Simulation summary

Compound; Method; Remark; Harmonic Gibbs free energy of adsorption at 10 Pa and 200 °C [eV]; Harmonic Gibbs free energy of adsorption at 10 Pa and 300 °C [eV]; Harmonic Gibbs free energy of adsorption at 10 Pa and 400 °C [eV]
adsorbed CH₃CHNCH₃ on Al/Ni-terminated NiAl(110); rev-vdW-DF2; this method missed its lab check on binding energies; 0.25; 0.48; 0.72